## YLuO3 (R-3), (10-11) surface, 9.3 Å film
GAM results
conduction band minimum below the vacuum level: 2.02 eV

## ScBi3O6 (P21/c, #14), (010) surface plane, slab thickness = 6.2 Å
GGA-PBEsol results
conduction band minimum below the vacuum level: 3.40 eV

## CuInTe2 (Pmn21), (100) surface, 11.0 Å film
HISS+SOC results
conduction band minimum below the vacuum level: 3.87 eV

## ordered Si0.5Ge0.5O2 (Cmmm, #65), (010) surface plane, slab thickness = 6.1 Å
GGA-PBEsol results
conduction band minimum below the vacuum level: 5.50 eV